| Formula | Space group | Case | Theory | Remark | Maximum zone-center phonon frequency (no LO-TO splitting) [1/cm] |
|---|---|---|---|---|---|
| IrNiCu | I4mm | on the lattice of CoNiCu | DFT-PBEsol | without LO-TO splitting | 333 |
| ScMoN3 | Ama2 | - | DFT-PBEsol | without LO-TO splitting | 903 |
| In2BSb3 | P3m1 | - | DFT-PBEsol | without LO-TO splitting | 534 |
| FrLuTe2 | P63/mmc | - | DFT-PBEsol | without LO-TO splitting | 153 |